Mg9LaSr2 (space group R-3m), (10-11) slab, terminated by half a layer of La, with Mg beneath; DFT-r2SCAN; vertical relaxation of surface lanthanum (negative towards the centre of the slab) -0.58 angstrom
potassium hexafluoroiridate(V) (KIrF6) (space group R-3), (11-20) slab, F-terminated, with F, F and KIr beneath; DFT-r2SCAN; vertical relaxation of surface fluorine (negative towards the centre of the slab) 0.10 angstrom
Ta2AgF12 (space group P-1), (100) slab, F-terminated, with 2 F beneath; r2SCAN+rVV10; vertical relaxation of surface fluorine (negative towards the centre of the slab) 0.04 angstrom
AlNaK2P2 (space group Ibam), (101) slab, P-terminated, with K2NaAl beneath; r2SCAN+rVV10; vertical relaxation of surface phosphorus (negative towards the centre of the slab) -0.11 angstrom
HgAg2SiS4 (space group Pmn21), (120) slab, Ag-terminated, with S, Hg (out of HgS), S (out of HgS) and S beneath; DFT-r2SCAN; vertical relaxation of surface silver (negative towards the centre of the slab) -0.54 angstrom
ErPtBi (space group F-43m), (110) surface, ending in ErPtBi over ErPtBi; DFT-r2SCAN; vertical relaxation of surface erbium (negative towards the centre of the slab) -0.11 angstrom; vertical relaxation of surface platinum (negative towards the centre of the slab) -0.21 angstrom; vertical relaxation of surface bismuth (negative towards the centre of the slab) 0.23 angstrom
ordered In0.25Al0.75As (space group P-43m), (210) slab, terminated by half a layer of InAl, with As beneath; DFT-r2SCAN; vertical relaxation of surface aluminum (negative towards the centre of the slab) -1.26 angstrom; vertical relaxation of surface indium (negative towards the centre of the slab) -0.54 angstrom
InNaS2 (space group R-3m), (10-14) slab, S-terminated, with NaIn beneath; DFT-r2SCAN; vertical relaxation of surface sulfur (negative towards the centre of the slab) 0.09 angstrom